Calculated properties

A (1 1 0) slab of ordered Mg0.2Zn0.8Rh (#123) (4.2 Å thin film) was studied in BLYP (remark: doubtful: it includes the strain energy of another functional's geometry), where its surface energy equals 1.26 J/m².

Within mBEEF, a (1 0 1) slab of BaMg2Bi2 (#139) (17.6 Å thin film) (remark: doubtful: it includes the strain energy of another functional's geometry) is found to have a surface energy of 0.49 J/m².

A (1 1 0) slab of Mn2RuSn (#216) (4.3 Å thin film) was studied in HSE (remark: doubtful: it includes the strain energy of another functional's geometry), where its surface energy equals 0.97 J/m².

Within OFR2, the (100) surface of V10Mn (C2/m) (20.6 Å film) (remark: doubtful: it includes the strain energy of another functional's geometry) is found to have a surface energy of 2.97 J/m².

Within r²SCAN, a (1 0 0) slab of NaAuSe2 (#14) (13.6 Å thin film) is found to have a surface energy of 0.30 J/m².

A (1 0 0) slab of Zr2Co2Au (#127) (3.4 Å thin film) was studied in HSE03 (remark: doubtful: it includes the strain energy of another functional's geometry), where its surface energy equals 1.27 J/m².

A (1 1 0) slab of TiW2Mn (#216) (4.3 Å thin film) was studied in HSE (remark: doubtful: it includes the strain energy of another functional's geometry), where its surface energy equals 3.03 J/m².

A (11-20) slab of In2AlN3 (#164) (6.3 Å thin film) was studied in GGA-PBEsol, where its surface energy equals 1.66 J/m².

Within r²SCAN, the (11-20) surface of Ba2NiP (R3m) (4.1 Å film) (remark: doubtful: it includes the strain energy of another functional's geometry) is found to have a surface energy of 0.49 J/m².

The (110) surface of Fe4Pt3Ni (P4/mmm) (9.4 Å film) was studied in r²SCAN, where its surface energy equals 2.26 J/m².

A (10-11) slab of RuPt (#166) (9.3 Å thin film) was studied in PET-OMat-S (machine-learned potential), where its surface energy equals 2.37 J/m².

The (100) surface of MoAlSb (I4mm) (8.6 Å film) was studied in GGA-PBEsol, where its surface energy equals 2.14 J/m².

A (10-10) slab of LaRh2NiGa4 (#166) (6.0 Å thin film) was studied in GGA-PBEsol, where its surface energy equals 1.65 J/m².

Within PET-OMAD-S (machine-learned potential), the (010) surface of GaAl4PAs4 (Cm) (6.0 Å film) is found to have a surface energy of 0.83 J/m².

A (1 1 0) slab of HfZr2NbN4 (#123) (9.0 Å thin film) was studied in PET-OMat-S (machine-learned potential), where its surface energy equals 1.08 J/m².

Within HISS, a (11-20) slab of CuAl4 (#166) (11.2 Å thin film) (remark: doubtful: it includes the strain energy of another functional's geometry) is found to have a surface energy of 1.09 J/m².

Within GGA-PBEsol, a (1 0 0) slab of Pd7BiTe2 (#139) (4.3 Å thin film) is found to have a surface energy of 0.89 J/m².

Within HSE, a (11-20) slab of Sc2BiSe (#160) (7.8 Å thin film) (remark: doubtful: it includes the strain energy of another functional's geometry) is found to have a surface energy of 0.76 J/m².

Within GAM, the (10-10) surface of YNi2Ga (P63/mmc) (10.6 Å film) (remark: doubtful: it includes the strain energy of another functional's geometry) is found to have a surface energy of 1.76 J/m².

Within HSE, a (1 0 0) slab of CaCo4In6 (#121) (9.9 Å thin film) (remark: doubtful: it includes the strain energy of another functional's geometry) is found to have a surface energy of 0.99 J/m².

A (0001) slab of Ca4Zn2Al (#166) (8.4 Å thin film) was studied in LDA (remark: doubtful: it includes the strain energy of another functional's geometry), where its surface energy equals 0.51 J/m².

Within rev-vdW-DF2, a (0 0 1) slab of SrAgTaS4 (#11) (7.7 Å thin film) (remark: doubtful: it includes the strain energy of another functional's geometry) is found to have a surface energy of 0.51 J/m².

Within BEEF-vdW, a (0 0 1) slab of Ti5VGa6 (#71) (11.7 Å thin film) (remark: doubtful: it includes the strain energy of another functional's geometry) is found to have a surface energy of 1.39 J/m².

Within MACE-MPA-0 (machine-learned potential), a (1 1 0) slab of CoNi2B (#63) (7.8 Å thin film) is found to have a surface energy of 2.69 J/m².